Computed values

rev-vdW-DF2//r2SCAN+rVV10 run on hydroxylated α-cristobalite SiO₂(101) with 4.9 single silanols per nm², etch step (*NH)(*O)2SiF + HCl(g) → (*O)2SiClF···*NH2 (HCl adding across the Si-N back bond; NH in place of one of the site's O neighbours), 1.63 nm² surface cell (remark: not checked against measurements) finished: adsorption energy before reaction (negative if bound) = -0.31 eV, reaction energy from the separated reactants to the product = 0.29 eV, reaction energy from the separated reactants to the product, at the best site found = 0.11 eV
rev-vdW-DF2//r2SCAN+rVV10 run on H/Ge(111), reaction GeH2(g) + H* → GeH3* (insertion in a surface bond) at a surface Ge atom, 1.25 nm² surface cell (remark: not checked against measurements) finished: adsorption energy before reaction (negative if bound) = -0.75 eV, reaction energy relative to the separated reactants = -2.13 eV
HSE06-D3(BJ)//r2SCAN+rVV10 run on β-Si₃N₄(0001) with surface group densities of 6.0 nm⁻² for NH₂ and 6.0 nm⁻² for NH, etch step (*N)ZrF3 + HF(g) → *NH + ZrF4(g) (HF breaking the last Zr-N back bond; once the site has reacted with 2 HF; Zr in place of the reacting Si atom; the site also has a dative bond to *NH2), 1.50 nm² surface cell (remark: not checked against measurements; a lower adsorbed state, with the proton already passed, may exist) finished: reactant adsorption energy (negative if bound) = -0.66 eV
r2SCAN+rVV10 run on Si(100)-(2×1), with one Cl on each dimer atom, etch step (*Ge)2(*SiCl)SiCl + HCl(g) → (*Ge)(*SiCl)SiCl2 + *GeH (HCl breaking the Si-Ge back bond; Ge in place of two of the site's Si neighbours), 1.18 nm² cell (remark: not checked against measurements) finished: reactant adsorption energy (negative if bound) = -0.17 eV, reaction energy from separated reactants to product = 0.25 eV
HSE06-D3(BJ)//r2SCAN+rVV10 run on 4H-SiC(0001) with bilayer-height steps and H termination away from the reaction site, reaction PH3(g) → PH2* + H* (dissociative adsorption; PH2 goes to the Si atom and H to the C atom) at an atom of a step's edge and a top atom bonded to it (bare C and bare Si), 2.62 nm² surface cell (remark: not checked against measurements) finished: adsorption energy before reaction (negative if bound) = -1.23 eV, reaction energy relative to the separated reactants = -3.35 eV
RPBE//r2SCAN+rVV10 run on H-covered In0.5Ga0.5P(001)-2×2, reaction H(g) + H* → H2(g) (abstraction by a radical) at a surface P atom, one H on each dimer, 1.28 nm² cell (remark: not checked against measurements; an electron probably moves on adsorption; one random arrangement of the alloy; the surface has already gained unpaired spins) finished: adsorption energy before reaction (negative if bound) = -0.74 eV
r2SCAN+rVV10 run on (10-10) face of GaN with no preadsorbed species, etch step *Ga + *NH2 + HF(g) → *Ga-F + NH3(g) (HF turning NH2 into NH3; once the site has reacted with 2 HF), 0.99 nm² surface cell (remark: not checked against measurements) finished: reactant adsorption energy (negative if bound) = -1.02 eV, reaction energy ΔEr (free reactants → free products) = 1.86 eV, overall reaction energy at the best site identified (reactants and products both separated) = -0.01 eV, E(adsorbed products) − E(separated reactants) = -0.14 eV
rev-vdW-DF2//r2SCAN+rVV10 run on hydroxylated m-HfO₂(-111) with 2.3 terminal and 2.3 bridging OH groups per nm², reaction OH* + EtSH → SEt* + H2O (surface group's replacement), 1.31 nm² surface cell (remark: not checked against measurements) finished: adsorption energy before reaction (negative if bound) = -0.97 eV, net reaction energy including product desorption, from separated reactants to separated products = 0.11 eV, ΔE_rxn from the separated reactants to the separated products, at the most favourable site found = -0.10 eV, reaction energy to the adsorbed product state, referenced to the separated reactants, before desorption = -0.84 eV, desorption energy of the volatile product = 0.95 eV
r2SCAN+rVV10 run on otherwise H-passivated Si(110) surface, reaction Ge2H6(g) → GeH3* + GeH3* (dissociative adsorption) at two bonded surface atoms (bare Ge and bare Ge), 1.25 nm² surface cell (remark: not checked against measurements) finished: adsorption energy before reaction (negative if bound) = -0.46 eV, reaction energy at the most stable site found, from separated reactants to product = -2.09 eV
RPBE//r2SCAN+rVV10 run on (10-10) face of AlN with no preadsorbed species, etch step NF3(g) → 3 F (each on 1 Al) + N (on 1 Al and 1 N) (NF3 breaking its N-F bond), 0.93 nm² surface cell (remark: not checked against measurements) finished: reactant adsorption energy (negative if bound) = 0.09 eV, reaction energy from separated reactants to product = -9.90 eV
HSE06-D3(BJ)//r2SCAN+rVV10 run on hydroxylated α-Al₂O₃ substrate, (0001) face, bridging OH site density 15.3 nm⁻², reaction O-H* + WCl5 → O-WCl4* + HCl (first ligand exchange), 1.37 nm² surface cell (remark: not checked against measurements) finished: adsorption energy before reaction (negative if bound) = -1.78 eV, net reaction energy including product desorption, from separated reactants to separated products = -1.60 eV